Simulation summary

| formula | symmetry | system | functional | remark | substitutional energy [eV] |
|---|---|---|---|---|---|
| hexagonal CuSmSi | #194 | substitutional arsenic impurity at the silicon site, 1 in 8 | SevenNet-0 (machine-learned potential) | - | -1.09 |
| Cd2ZnSeTe2 | Cm | Br substituting for Se, 1 in 6 | r2SCAN+D3(BJ)+SOC | doubtful: it includes the strain energy of another functional's geometry | 1.13 |
| La4GeAs2 | I-42d | Sb substituting for As, 1 in 8 | r2SCAN meta-GGA | - | 0.62 |
| rhombohedral Al₂InBP₄ | #160 | substitutional tin impurity at the aluminum site (site 1 of 2), 1 in 8 | r2SCAN meta-GGA | - | 2.30 |
| alpha-Pt₂Si | - | substitutional antimony impurity at the platinum site, 1 in 16 | DFT (PBEsol) | - | 3.45 |
| double perovskite TaAlSr₂O₆ | #225 | substitutional zinc impurity at the tantalum site, 1 in 4 | N12 | doubtful: it includes the strain energy of another functional's geometry | 10.99 |
| monoclinic In₃Cu₄ScO₈ | #10 | substitutional phosphorus impurity at the oxygen site (site 2 of 4), 1 in 16 | r2SCAN+rVV10 | doubtful: it includes the strain energy of another functional's geometry | 5.04 |
| chalcopyrite CdGeAs₂ | #122 | substitutional sodium impurity at the germanium site, 1 in 8 | MS1 | doubtful: it includes the strain energy of another functional's geometry | 2.03 |
| monoclinic PdTa₂S₆ | #12 | substitutional indium impurity at the palladium site, 1 in 5 | BEEF-vdW | doubtful: it includes the strain energy of another functional's geometry | 0.64 |
| monoclinic HfCl₂Br₂ | #13 | substitutional selenium impurity at the bromine site, 1 in 12 | r2SCAN meta-GGA | doubtful: it includes the strain energy of another functional's geometry | 2.38 |
| triclinic Ga₈P₅As₃ | #1 | substitutional antimony impurity at the arsenic site (site 3 of 3), 1 in 6 | r2SCAN+D3(BJ)-ATM | - | 0.83 |
| monoclinic In₅P₃S₃ | #6 | substitutional lead impurity at the indium site (next to 1 P and 3 S), 1 in 15 | r2SCAN+rVV10 | doubtful: it includes the strain energy of another functional's geometry | 1.59 |
| KCuZrSe3 | Cmcm | As substituting for Se (3-fold site), 1 in 18 | r2SCAN meta-GGA | - | 1.92 |
| trigonal Al₃Ga₂ScN₆ | #156 | substitutional phosphorus impurity at the nitrogen site (site 4 of 6), 1 in 18 | DFT (PBEsol) | - | 2.78 |
| monoclinic Ba₆O₅F | #12 | substitutional selenium impurity at the oxygen site (site 2 of 3), 1 in 15 | DFT (PBEsol) | - | 2.54 |
| orthorhombic PtHfSi | #62 | substitutional manganese impurity at the platinum site, 1 in 8 | HSE06 hybrid DFT | doubtful: the cell isn't fully relaxed | 2.00 |
| La2W3O12 | C2/c | Cr substituting for W (4-fold site), 1 in 6 | r2SCAN meta-GGA | - | 2.05 |
| rhombohedral In₂YRbCl₆ | #146 | substitutional bromine impurity at the chlorine site (site 2 of 2), 1 in 24 | PET-OMat-S (machine-learned potential) | - | 0.53 |
| Cs2SnCl4Br2 | I4/mmm | I substituting for Cl, 1 in 16 | MACE-MPA-0 (machine-learned potential) | - | 0.91 |
| rhombohedral Ga₃Ni₄Mg | #166 | substitutional silicon impurity at the gallium site (8-fold site), 1 in 12 | HSE06 hybrid DFT | - | -0.25 |
| hexagonal Co₃N | - | substitutional oxygen impurity at the nitrogen site, 1 in 6 | DFT (PBEsol) | - | -0.02 |
| Nb3Co8Pt | P3m1 | Hf substituting for Nb (next to 12 Co, 1 Nb and 3 Pt), 1 in 9 | DFT (PBEsol) | not the ground state | -0.65 |
| tetragonal Pd₅PtAs | #123 | substitutional aluminum impurity at the arsenic site, 1 in 4 | SOGGA | doubtful: it includes the strain energy of another functional's geometry | -0.46 |
| monoclinic Sn₃WS₅Se₃ | #8 | substitutional phosphorus impurity at the sulfur site (site 1 of 3), 1 in 10 | HSE06 hybrid DFT | doubtful: the cell isn't fully relaxed | 1.27 |
| monoclinic CuAg₂ | #12 | substitutional indium impurity at the silver site (site 3 of 3), 1 in 24 | DFT (PBEsol) | - | -0.34 |
| hexagonal GaZr₃N₂ | #194 | substitutional carbon impurity at the nitrogen site, 1 in 12 | SOGGA | doubtful: it includes the strain energy of another functional's geometry | 1.91 |
| monoclinic PbMgSe₂ | #12 | substitutional phosphorus impurity at the selenium site (next to 3 Mg and 3 Pb), 1 in 16 | HSE06 hybrid DFT | doubtful: it includes the strain energy of another functional's geometry | 2.17 |
| hexagonal Ga₃IrY₂ | #194 | substitutional aluminum impurity at the gallium site, 1 in 18 | r2SCAN meta-GGA | - | -0.09 |
| monoclinic Pt₈YLa₃ | #8 | substitutional nickel impurity at the platinum site (site 1 of 4), 1 in 24 | r2SCAN meta-GGA | - | 0.95 |
| trigonal Al₂Mo₃NbC₂ | #156 | substitutional tin impurity at the aluminum site (next to 6 Al, 3 Mo and 3 Nb), 1 in 8 | vdW-DF | doubtful: it includes the strain energy of another functional's geometry | 1.22 |
| TaSi2 | P3212 | Li substituting for Si, 1 in 18 | DFT (PBEsol) | - | 1.16 |
| orthorhombic Zn₂CdMgTe₄ | #38 | substitutional gallium impurity at the zinc site, 1 in 8 | DFT (PBEsol) | - | 0.94 |